Calculated properties

When F substituting for O in LaTiO₃ (R3̄c) (1 out of 18) is calculated with SevenNet-l3i5 (machine-learned potential), the substitution energy is 0.74 eV.